Simulation summary

According to r2SCAN, CuAuSn8 (C222) has a theoretical density of 8.126 g/cm3, an average nearest-neighbor distance ⟨d_NN⟩ of 2.795 angstrom, an a-axis length of 6.409 angstrom, a lattice constant b of 11.99 angstrom, a lattice parameter c of 6.435 angstrom and an Au-site bond length averaged over the 8 nearest neighbours of 2.892 angstrom. Measurements on unstrained BAs (F-43m) find a density of 5.22 g/cm³. At the r2SCAN level, cubic BAs (F-43m) (-1% axial strain in the [001] direction) shows a theoretical density of 5.224 g/cm3, an average nearest-neighbor distance ⟨d_NN⟩ of 2.068 angstrom, a shortest B–neighbor distance in the first coordination shell of 2.068 angstrom, a longest B bond length in the first coordination shell of 2.068 angstrom and a mean lateral strain ε_lat of 0.197 %. At the r2SCAN+rVV10 level, ZrPtS2Se2 (C2/m) shows a theoretical density of 6.152 g/cm3, an average nearest-neighbor distance ⟨d_NN⟩ of 2.497 angstrom, an a-axis length of 13.71 angstrom, a lattice constant b of 3.655 angstrom, a lattice parameter c of 6.052 angstrom and an angle between the a and c axes of the conventional cell of 115.2 deg. At the r2SCAN level, MgSnSiO5 (Cc) shows a theoretical density of 4.395 g/cm3, an average nearest-neighbor distance ⟨d_NN⟩ of 1.759 angstrom, an a-axis length of 6.958 angstrom, a lattice constant b of 8.304 angstrom, a lattice parameter c of 7.224 angstrom and an angle between the a and c axes of the conventional cell of 114.6 deg. At the HSE06 level, SrGeP2 (I-42d) shows a theoretical density of 3.800 g/cm3, an average nearest-neighbor distance ⟨d_NN⟩ of 2.502 angstrom, an a-axis length of 6.939 angstrom, a lattice parameter c of 8.066 angstrom and a Sr-site bond length averaged over the 4 nearest neighbours of 3.063 angstrom. According to r2SCAN, VNbP2 (P-3m1) has a theoretical density of 5.817 g/cm3, an average nearest-neighbor distance ⟨d_NN⟩ of 2.437 angstrom, an a-axis length of 3.256 angstrom, a lattice parameter c of 6.398 angstrom and a Nb-site bond length averaged over the 6 nearest neighbours of 2.535 angstrom. According to HSE06, Mg2MnHgTe4 (P3m1) (remark: not the ground state) has a theoretical density of 4.981 g/cm3, an average nearest-neighbor distance ⟨d_NN⟩ of 2.796 angstrom, an a-axis length of 4.588 angstrom, a lattice parameter c of 14.90 angstrom and a Mn-site bond length averaged over the 4 nearest neighbours of 2.780 angstrom. At the r2SCAN level, Pd3Au (I4/mmm) shows a theoretical density of 13.78 g/cm3, an average nearest-neighbor distance ⟨d_NN⟩ of 2.801 angstrom, an a-axis length of 3.963 angstrom, a lattice parameter c of 7.920 angstrom and a minimum nearest-neighbour distance for Au of 2.801 angstrom.